amorphous InGaZnO4 quenched at 270 K/ps, O atom (bonded to 2 In and 1 Zn; 3.50 Å from the defect) at an O vacancy (charge +2; the missing O was bonded to 1 In, 2 Ga and 1 Zn; nearest metals Ga at 2.1 Å, In at 2.2 Å, Ga at 2.3 Å, Zn at 2.4 Å and Ga at 3.6 Å) / r2SCAN (remark: such values missed their lab check; a learned potential made the glass) / oxygen-17 quadrupolar coupling C_Q: 5.45 MHz / electric-field-gradient (EFG) asymmetry η: 0.57